First-principles data

crystal & space group & case & functional & remark & result \\
\hline
LaYPd6 & P4/mmm & Ta substituting for Y, 1 in 4 & GGA-PBEsol & doubtful & ΔE$_{sub}$ 1.13 eV \\
Mg2Ir5ZnB2 & No. 127 & point defect B(Mg) (q = 0), 40-atom cell & GGA-PBEsol & - & density of electronic states g(E) within roughly 0.4 eV on either side of the Fermi level 0.368 states/eV per atom \\
Au$_{4}$Ag$_{5}$In & - & thin film exposing the (100) face, approximately 7 Å thick, indexed in the ordered unit cell, with Li on the outermost Ag sites & GGA-PBEsol & doubtful & density of electronic states g(E) within roughly 0.2 eV on either side of the Fermi level 0.244 states/eV per atom \\
Cd3 Mg2 S1 Se1 Te3 & C222$_1$ & - & r²SCAN & - & theoretical E$_{gap}$ 1.66 eV \\
Ca$_{2}$Pb$_{2}$TeS$_{3}$ & I4/mmm & - & MACE-MPA-0 (machine-learned potential) & - & S-wave velocity of the polycrystalline material 1.924 km s⁻¹; Debye temperature (elastic) 211.8 K \\
CsLiBr2 & Immm & - & PET-OMAD-S (machine-learned potential) & - & compression modulus 16 GPa \\
Mn$_{2}$CoAl & F-43m & - & r²SCAN & - & max. atomic spin moment m$_{s}$ 3.663 Bohr magnetons \\
Hf$_{2}$Zr$_{3}$S$_{7}$Se$_{3}$ & Cm & - & GW (G0W0 from r2SCAN) & - & theoretical E$_{gap}$ 1.55 eV \\
Sr$_{2}$Sc$_{2}$O$_{5}$ & C2/m & (010) facet, film thickness 4.1 Å & HISS & - & theoretical smallest direct gap 4.640 eV \\
Cs2YbCl4 & I4/mmm & (100) surface, 5.3 Å film & v2-sregTM & 4f levels left out & theoretical E$_{gap}$ 5.23 eV \\
KHSe & Cc & - & GGA-PBEsol & - & atomic volume 34.1 Å3/atom \\
Hg$_{4}$Zn$_{5}$CdS$_{6}$Te$_{4}$ & Cm & - & Stillinger-Weber (force field) & - & compression modulus 72 GPa \\
Ti$_{5}$NbC$_{3}$ & C2/m & - & r²SCAN & - & density of electronic states g(E) within roughly 0.4 eV on either side of the Fermi level 0.559 states/eV per atom \\
Ba$_{3}$Au & - & thin film exposing the (11-20) face, thickness ≈ 14 Å & GGA-PBEsol & - & lattice parameter a 7.963 Å; cell length b 11.35 Å; average distance from each atom to its closest neighbor 3.455 Å; thickness d from the bottommost to the topmost atom 11.60 Å \\
Ga$_{2}$AlN$_{3}$ & Cc & Mn replacing Al, 1 in every 6 substituted & r2SCAN+rVV10 & doubtful: it includes the strain energy of another functional's geometry & ΔE$_{sub}$ 3.33 eV \\
Ti$_{3}$AuC & Pm-3m & neutral C vacancy, 40-site supercell & HSE & - & density of electronic states g(E) within roughly 0.4 eV on either side of the Fermi level 0.384 states/eV per atom \\